Calculated properties

According to G0W0+BSE, Hf₂ZrSnO₈ (P4̄2m) has a refractive index at 589 nm with excitons of 2.298.
According to HSE06+BSE, Sc₂Ge₂O₇ (P2₁/c) has a refractive index at 589 nm with excitons of 1.962. As measured, Sc2Ge2O7 (C2/m) has a refractive index of 1.847.
According to HSE06+BSE, SbScO₃ (R3m) has a refractive index at 589 nm with excitons of 2.266.
According to HSE06+BSE, HfSnO₄ (Pnc2) has a refractive index at 589 nm with excitons of 2.088.